{"compound": "pristine Ru(0001)", "system": "reaction C6H9* + H2 → hexyne + H* at a full inhibitor layer of 3-hexyne (bound by hexyne → C6H9* + ½ H2; 3.2 per nm²), simulation cell cross-section 1.57 nm²", "method": "r2SCAN+rVV10", "dTS(H–C) of the bond formed in the reaction [Å]": 1.60, "H-H distance at the transition state, for a bond that the reaction breaks [Å]": 4.04, "smallest of the 7 scissile carbon–ruthenium bond distances at the transition state [Å]": 2.05, "longest carbon–ruthenium distance in the transition state among the 7 such bonds broken in the reaction [Å]": 2.26, "lower bound on the imaginary frequency of the transition state [cm-1]": 931, "ΔE_ZPE of the transition state with respect to the isolated reactants [eV]": 0.07}